Simulation summary

- 2H-WS₂:Os (P63/mmc, [Os] = 7.7×10²⁰ cm⁻³, 4.17% of W sites), 3D bulk layered phase, charge-neutral ordered dopants, undoped r2SCAN+rVV10 cell, mm2 dopant site, no spin-orbit: TASK on r²SCAN+rVV10 geometries (remark: not checked against measurements; one dopant per cell can't show mixed charge states) number of free carriers each dopant contributes to the host bands 0.00
- gaseous InH2Et, name: ethyldihydridoindium: G0W0@ωB97X-D3(BJ)//ωB97X-D3(BJ) (remark: not checked against measurements) vertical ionization energy from occupied level 8 (counted from the HOMO, degenerate levels as one) 20.0 eV, vertical ionization energy from occupied level 9 (counted from the HOMO, degenerate levels as one) 23.6 eV, vertical ionization energy from occupied level 10 (counted from the HOMO, degenerate levels as one) 24.3 eV, vertical ionization energy from occupied level 11 (counted from the HOMO, degenerate levels as one) 24.5 eV
- C1 Nb1 (space group Fm3̄m, cubic), vacancy-mediated potassium diffusion, occupying the Nb lattice site, associated with a missing Nb atom: PBEsol on r²SCAN geometries (remark: not checked against measurements; the ideal crystal is unstable in this method; may not be converged with the cell's size; the host rearranges differently round the pair and the lone vacancy) binding energy of the solute–vacancy pair (positive values mean binding) 1.10 eV
- the reaction CH3CH2I* → CH2CH2I* + H* on Rh(111) precovered with 1.9 (Cp) per nm², 1.57 nm² cell: rev-vdW-DF2 (remark: this method missed its lab check on clean surfaces' barriers; only an estimate, as no saddle converged; the clean surface's cell may differ in width; further bonds break past the saddle) change in transition-state energy from the clean surface, with both energies relative to the gas 0.78 eV
- Pd2 Si1 (space group P6̄2m, hexagonal), Fe₂P-type, (011̄0)[0001] shear, other stress components relaxed: DFT-r2SCAN E_strain at shear strain γ = 1.4% 0.9 meV per atom, E_strain at shear strain γ = 3.5% 5.6 meV per atom, E_strain at shear strain γ = 7% 22.0 meV per atom
- (001)-oriented ferroelectric PbZr₀.₅Ti₀.₅O₃ film (P4mm) sandwiched between short-circuited iridium-terminated IrAl(001) electrodes, 16 cation planes thick, ending in (Zr,Ti)O2 below and PbO above, ordered alloy, CsCl-type IrAl strained to fit the film, abrupt single-domain model, polarized away from the top interface, planes counted from the interface that the polarization points away from: r²SCAN+rVV10 (remark: not checked against measurements; the electrode is strained by up to 5.7%) layer-averaged cation Bader charge (cation layer 1) 1.38 e, layer-averaged cation Bader charge (cation layer 2) 2.45 e, layer-averaged cation Bader charge (cation layer 3) 1.40 e, layer-averaged cation Bader charge (cation layer 4) 2.47 e, layer-averaged cation Bader charge (cation layer 5) 1.40 e, layer-averaged cation Bader charge (cation layer 6) 2.47 e
- Mg1 O1, nitrogen-on-oxygen substitution adjacent to a lithium-on-magnesium substitution, charge +1, spin 1/2, about C1 symmetry, nucleus: Li with 1 N at 1.90 Å and 5 O at 1.92 to 2.30 Å, part of the defect, 1.9 Å from the atom with the most spin: PBEsol on HSE06 geometries (remark: this charge is never the stable one) ⁷Li Fermi contact coupling A_iso -1.97 MHz, anisotropic ⁷Li hyperfine constant b (A∥ = a + 2b) 2.34 MHz, quadrupole coupling constant χ(⁷Li) 0.19 MHz, site spin magnetisation (Voronoi-cell integration) -0.002 electrons
- Ir(C5H7O2)3 adsorbed on Al-modified Ir(111) (11.2 Al adatoms per nm²), 1.61 nm² cell, acac: acetylacetonate: optB88-vdW//rev-vdW-DF2 (remark: the same calculation in rev-vdW-DF2 missed its lab check on clean surfaces; the surface itself rearranges; the layer rearranges into a higher form than its reference, and a lower one may exist; the search may have missed a lower arrangement of the layer) energy of adsorption (negative = exothermic) -3.85 eV, shift in adsorption energy vs. the clean surface (positive if weaker) -1.64 eV